Computed values

Task: estimate the CHGNet 0.3.0 (machine-learned potential) result for rhombohedral BaCoZnAl (R3m) ((112̄0) biaxial strain, ε = +1.5%).
Answer: E_strain 1.999 meV/atom and average in-plane stress (σxx + σyy)/2 (tensile > 0) 0.912 GPa